compound; method; remark; result
P63/mmc Be(0001) on Fm-3m Pb(111); r2SCAN+rVV10; -; "ideal work of separation 1.45 J/m2; minimum atom–atom distance between film and substrate 2.68 Å; junction contact potential 1.81 eV"
ZrN on InP(001); r2SCAN with HSE06 band edges; "this method failed a lab check: a barrier's change between two contacts on one III–V crystal; this method failed a lab check: a barrier's change between two nitrides or other such compounds on Si or Ge"; "ΦBn 0.374 eV; ΦBp 0.962 eV"
Pb on InAs(001); r2SCAN with HSE06 band edges; "this method failed a lab check: a barrier's change between two contacts on one III–V crystal; this method failed a lab check: a barrier's change between two nitrides or other such compounds on Si or Ge"; "ΦBn -0.166 eV; ΦBp 0.415 eV"
Xe(100) [Fm3̄m] on top of K₂PtCl₆(100) [Fm3̄m]; r2SCAN+rVV10 with HSE06 band edges; -; "valence band offset of Xe with respect to K₂PtCl₆ -1.46 eV; conduction band offset of Xe with respect to K₂PtCl₆ 2.59 eV"
RbLaS₂(101̄4) [R3̄m] covered by SrPd₂(100) [Fd3̄m]; r2SCAN+rVV10; this method failed a lab check: work of separation; ideal work of separation 0.968 J/m2
Fm-3m NaCl(100) on F-43m InP(100); r2SCAN+rVV10; -; "ideal work of separation 0.282 J/m2; minimum atom–atom distance between film and substrate 2.82 Å; interfacial dipole energy -0.504 eV"
Er₂O₂Se(011̄1) [P3̄m1] on top of SrTiO₃(100) [Pm3̄m]; r2SCAN+rVV10 with HSE06 band edges; 4f levels left out; "valence band offset of Er₂O₂Se with respect to SrTiO₃ 1.88 eV; conduction band offset of Er₂O₂Se with respect to SrTiO₃ 1.51 eV"
GaP(110) [F4̄3m] covered by TiB₂(0001) [P6/mmm]; r2SCAN+rVV10; this method failed a lab check: work of separation; ideal work of separation 3.57 J/m2